Compound & Symmetry & System & Functional & Density of states within about 0.2 eV of the Fermi energy [states/eV per atom] \\
\hline
Hf5 N6 Nb1(100) & #12 & thickness t = 14.2 Å & LDA & 0.478 \\
Hf1 O4 W1(010) & #65 & thickness t = 14.0 Å & LDA & 0.700 \\